Compound & Space group & System & Functional & Remark & Result & experimental value \\
\hline
PuNiC2(0 1 0) surface & Amm2 & 4.5 Å film & HSE & - & average DOS within approximately ±0.2 eV of the Fermi level 0.147 states/eV per atom; spin polarization around the Fermi energy 19.99 %; largest atomic spin magnetic moment 4.490 μB & - \\
TaSn3S4Se4 & P2/m & neutral Se vacancy defect (Vac_Se) (next to 1 Sn and 2 Ta), 24-atom cell, from the pure elements & rVV10 & - & energy of formation 1.2 eV & - \\
Ru2Co3Ni(11-20) surface & P3m1 & 6.5 Å film & GGA-PBEsol & - & net magnetization 1.0 μ_B/atom & - \\
V3PdN & R-3m & O atom occupying a N lattice site (O_N), 1 in 7 & r²SCAN & - & ΔE_sub -1.1 eV & - \\
Ta2AlO6(1 0 0) surface & P42/mnm & 4.6 Å film & r2SCAN+rVV10 & - & surface energy σ 1.6 J m-2 & - \\
Sr2Sb2Te & - & (101)-oriented film, about 12 Å thick (on the ordered crystal's own axes), with Bi for the outermost Sb & vdW-DF3-opt1 & - & CBM depth below vacuum 2.7 eV & - \\
Mg4Sc4Sn4PN11 & P1 & close pair & r2SCAN+D3(BJ) & doubtful: the cells may differ in a second way, such as a distortion that only some of them made, so their differences needn't come from the stated change & theoretical largest eigenvalue gap in the neighborhood of the Fermi level 1.966 eV; theoretical occupied-unoccupied gap 1.966 eV & - \\
CaY2HfAs4 & P2/m & Bi substituting for Ca, 1 in 4 & HSE & - & average DOS within approximately ±0.4 eV of the Fermi level 0.105 states/eV per atom & - \\
WPd2(1 0 0) surface & Immm & 4.1 Å film & r2SCAN+SOC & - & workfunction 4.8 eV & - \\
Hf5TiN6 & R32 & neutral Hf vacancy defect (Vac_Hf) (site 2 of 2), 48-atom cell, from the pure elements & rev-vdW-DF2 & doubtful: it includes the strain energy of another functional's geometry & energy of formation 4.7 eV & - \\
ZrTa2N(1 0 0) surface & P4/nmm & 4.9 Å film & PET-OMat-S (machine-learned potential) & - & surface energy σ 2.3 J m-2 & - \\
stannite-type Cu2HgSnTe4 & - & S atom occupying a Te lattice site (S_Te), 1 in 16 & GGA-PBEsol & - & ΔE_sub -0.2 eV & - \\
Al5As3Sb2 & Imm2 & - & r²SCAN & - & average volume per atom 25 Å3/atom & - \\
Mg4Pt2PdIn & C2/m & - & HSE & - & theoretical energy gap 0.0 eV & - \\
CuNb2O6 & P-1 & Au atom occupying a Cu lattice site (Au_Cu), 1 in 4 & GGA-PBEsol & not the ground state; doubtful: two programs disagree under PBEsol & total spin moment ms of the cell 2 μB & - \\
In5GaSe3S3 & P3m1 & Pb atom occupying a Ga lattice site (Pb_Ga), 1 in 4 & LDA & doubtful: it includes the strain energy of another functional's geometry & ΔE_sub 1.4 eV & - \\
K2OsBr6 & Fm-3m & - & GGA-PBEsol & - & reflectance R at λ = 589 nm 9.992 %; n at 589 nm 1.859; absorption index k at 589 nm 0.296; n at 193 nm 1.977; absorption index k at 193 nm 0.756 & - \\
AgCu2 & Fd-3m & neutral Cu vacancy defect (Vac_Cu), 24-atom cell, Ag-rich & SCAN & doubtful: it includes the strain energy of another functional's geometry & energy of formation 1.1 eV & - \\
ZrMoAl6 & P4/mmm & Y atom occupying a Zr lattice site (Y_Zr), 1 in 4 & r2SCAN+SOC & - & average DOS within approximately ±0.4 eV of the Fermi level 0.331 states/eV per atom & - \\
Pd5NiGeSi2(0 1 0) surface & Amm2 & 16.9 Å film & r²SCAN & - & average DOS within approximately ±0.2 eV of the Fermi level 0.220 states/eV per atom & - \\
Ga2S2Te & I41md & Cl substituting for Te, 1 in 6 & LDA & doubtful & total spin moment ms of the cell 0.000 μB; largest atomic spin magnetic moment 0.000 μB & - \\
ZrZnGa2 & P4/mmm & - & r²SCAN & - & elastic stiffness c33 227.0 GPa; elastic stiffness c44 69.68 GPa; ν (Hill average) 0.232; aggregate compressional wave velocity VP 5.348 km/s; vt (polycrystal) 3.160 km/s; elastic Debye temperature θD 409.4 K & - \\
Li2CdGeS4 & Pmn21 & - & PBE0 & - & theoretical largest eigenvalue gap in the neighborhood of the Fermi level 4.157 eV; theoretical occupied-unoccupied gap 4.157 eV & optical gap 3.15 eV (powder, direct, diffuse reflectance) \\
IrRh3(1 0 0) surface & I4/mmm & 7.6 Å film & LDA & - & theoretical energy gap 0.0 eV & - \\